Calculations on RuIr (No. 129) (in the unit cell of RuNi) with DFT-LDA yield a density of states within about 0.2 eV of the Fermi level of 0.720 states/eV per atom and a mean Fermi velocity of 7.600 10⁵ m/s. Calculations on Cu2Br3Cl (Pm) with rVV10 yield a density of states within about 0.2 eV of the Fermi level of 0.631 states/eV per atom, a spin polarisation near the Fermi level of -5.82 %, a shear modulus (Hill average) of 9.21 GPa, a Young's modulus (Hill average) of 24.16 GPa, a largest spin moment on one atom of 0.368 μB and a Poisson's ratio (Hill average) of 0.312. With r2SCAN+D3(BJ), we obtain for Bi2Te3-type In2Te3 (R-3m) (+4.5% uniaxial strain along [11-20], other dimensions held) a density of states within about 0.2 eV of the Fermi level of 0.239 states/eV per atom, an energy relative to the unstrained cell of 13.69 meV/atom and a uniaxial stress, positive in tension of 2.959 GPa. With TM, we obtain for B2 iron monosilicide (at 12 GPa) a density of states within about 0.2 eV of the Fermi level of 0.312 states/eV per atom and a mean Fermi velocity of 1.779 10⁵ m/s.